Simulation summary

gaseous WF2, name: tungsten difluoride; r2SCAN-D4//ωB97X-D3(BJ) (remark: a ground state's spin is unsure); change in electronic energy from triplet to quintet: -0.09 eV
(11-25) twin grain boundary in WC-structure MoP; r²SCAN (remark: not checked against measurements); reversible work of separation into plain, relaxed crystal faces: 3.30 J m⁻²; ideal work of cleavage of the bulk crystal on the GB planes: 5.39 J m⁻²
gas-phase ion-pair formation e⁻ + SnMe3(GeH3) → SnMe3⁺ + GeH3⁻ + e⁻; B2GP-PLYP-D3(BJ)//ωB97X-D3(BJ) (remark: not checked against measurements); thermodynamic threshold (T = 0 K): 7.64 eV
the gas-phase dissociative ionization e⁻ + RhCp(CO)(NCMe) → RhCp(CO)⁺ + MeCN + 2 e⁻, NCMe: acetonitrile; r2SCAN-D4//ωB97X-D3(BJ) (remark: not checked against measurements); thermodynamic threshold (T = 0 K): 8.32 eV